Simulation summary

Compound  System  Functional  Remark  Γ→Z conduction valley energy at fraction 0.33 relative to the conduction band edge (undoped host) [eV]  Doped-minus-undoped energy of the conduction valley at 0.33 of the way from Γ to Z relative to the conduction band edge [eV]
Si3Ge in the P-4m2 structure with 0.694% substitution of Si by N (2.5×10²⁰ cm⁻³)  ordered alloy, periodic array of neutral dopants, site next to 4 Si, undoped r2SCAN lattice, site symmetry m, no SOC  TASK on r2SCAN geometries  not checked against measurements  0.254  0.024